{"formula": "trigonal bismuth scandium oxide", "sg": "P3m1", "xc": "PBE0", "calculated band gap [eV]": 3.0}